At the GGA-PBEsol level, C diffusion along the (11-21)[1-100] symmetric tilt grain boundary in hcp Ru (remark: the same calculation in r2SCAN missed its lab check) shows an E_segr vs the solute in its ground-state site in bulk Ru (<0 = bound) of -0.32 eV. At the RPBE level, diffusion of Ag along the Ru(0001)–TiN(111) coincidence boundary, TiN being Ti-terminated (matched at 16:13 surface cells, rotated by 13.9°, TiN strained by 0.3% and 0.3%) (remark: the same calculation in r2SCAN missed its lab check; an idealized interface) shows an E_segr vs the solute in its ground-state site in bulk Ru (<0 = bound) of -0.72 eV. According to r2SCAN meta-GGA, Mo diffusion along the coincidence interface of Ru(0001) with Si-terminated 3C-SiC(111) (matched at 4:3 surface cells, rotated by 30°, SiC strained by 1.4% and 1.4%) (remark: this method missed its lab check; an idealized interface) has an E_segr vs the solute in its ground-state site in bulk Ru (<0 = bound) of -0.43 eV. According to GGA-PBEsol, C diffusion along the coincidence interface of Ru(0001) with N-terminated wurtzite AlN(000-1) (matched at 4:3 surface cells, rotated by 30°, AlN strained by 0.5% and 0.5%) (remark: the same calculation in r2SCAN missed its lab check; an idealized interface) has an E_segr vs the solute in its ground-state site in bulk Ru (<0 = bound) of -0.60 eV.